First-principles data

Compound & Symmetry & Case & Theory & Result \\
\hline
BaMg2LaCu & P4/mmm & - & PBEsol & density 4.363 g/cm³; mean distance to the nearest neighbour 2.846 Å; lattice constant a 5.215 Å; lattice constant c 5.435 Å; mean distance from the Cu site to its 6 nearest neighbours 2.644 Å \\
Pb₂MgSe₃ & #71 & - & HSE06 & density 7.059 g/cm³; mean distance to the nearest neighbour 2.868 Å; lattice constant a 4.144 Å; lattice constant b 6.039 Å; lattice constant c 12.70 Å; mean distance from the Pb site to its 6 nearest neighbours 3.056 Å \\
Ru₃Pd₃Al₅In & #35 & - & r2SCAN & density 8.465 g/cm³; mean distance to the nearest neighbour 2.582 Å; lattice constant a 4.350 Å; lattice constant b 13.06 Å; lattice constant c 6.021 Å; mean distance from the In site to its 14 nearest neighbours 2.857 Å \\
VTiAs₂ & #26 & - & r2SCAN & density 6.300 g/cm³; mean distance to the nearest neighbour 2.479 Å; lattice constant a 3.449 Å; lattice constant b 6.322 Å; lattice constant c 6.012 Å; mean distance from the Ti site to its 10 nearest neighbours 2.790 Å \\
W₅Te₈ & #12 & - & r2SCAN & density 10.27 g/cm³; mean distance to the nearest neighbour 2.682 Å; lattice constant a 12.53 Å; lattice constant b 7.777 Å; lattice constant c 8.912 Å; β of the conventional cell 133.8 ° \\
Ni₈CuAu₃ & #187 & - & r2SCAN & density 12.19 g/cm³; mean distance to the nearest neighbour 2.420 Å; lattice constant a 4.205 Å; lattice constant c 9.999 Å; mean distance from the Cu site to its 11 nearest neighbours 2.566 Å \\
TaNb₂WC₄ & #160 & - & r2SCAN & density 11.31 g/cm³; mean distance to the nearest neighbour 2.208 Å; lattice constant a 3.145 Å; lattice constant c 30.77 Å; mean distance from the Ta site to its 6 nearest neighbours 2.219 Å \\
SnGeSeTe & #160 & - & r2SCAN & density 5.867 g/cm³; mean distance to the nearest neighbour 2.829 Å \\
In4Al3N2As5 & R3m & - & r2SCAN & density 5.061 g/cm³; mean distance to the nearest neighbour 2.324 Å; lattice constant a 3.951 Å; lattice constant c 68.64 Å; mean distance from the N site to its 4 nearest neighbours 2.257 Å \\
W2Rh2CoAl5 & P-1 & P-1 order & r2SCAN & density 9.217 g/cm³; mean distance to the nearest neighbour 2.503 Å; lattice constant a 6.740 Å; lattice constant b 6.742 Å; lattice constant c 6.840 Å \\
W₃GaC₂ & #194 & - & r2SCAN & density 14.41 g/cm³; mean distance to the nearest neighbour 2.232 Å; lattice constant a 3.065 Å; lattice constant c 18.28 Å; mean distance from the W site to its first shell of neighbours 2.150 Å \\
Y₃Co₃Ge & #63 & - & r2SCAN & density 6.646 g/cm³; mean distance to the nearest neighbour 2.553 Å; lattice constant a 4.037 Å; lattice constant c 12.66 Å; mean distance from the Ge site to its 4 nearest neighbours 2.469 Å \\
WSn₂S₄Se₂ & #156 & - & r2SCAN+D3(BJ) & density 5.795 g/cm³; mean distance to the nearest neighbour 2.575 Å; lattice constant a 3.483 Å; lattice constant c 19.30 Å; mean distance from the Sn site to its 6 nearest neighbours 2.577 Å \\
Zn4SSeTe2 & C2/m & - & r2SCAN & density 6.354 g/cm³; mean distance to the nearest neighbour 2.643 Å; lattice constant a 13.05 Å; lattice constant b 3.841 Å; lattice constant c 6.644 Å; β of the conventional cell 99.89 ° \\
Mg₄SeSTe₂ & #39 & - & PBEsol & density 3.382 g/cm³; mean distance to the nearest neighbour 2.557 Å; lattice constant a 8.681 Å; lattice constant b 8.660 Å; lattice constant c 12.11 Å; mean distance from the Mg site to its 4 nearest neighbours 2.651 Å \\
Mg₅HgS₄Se₂ & #156 & - & HSE06 & density 3.457 g/cm³; mean distance to the nearest neighbour 2.477 Å; lattice constant a 4.122 Å; lattice constant c 19.85 Å; mean distance from the Mg site to its 4 nearest neighbours 2.498 Å \\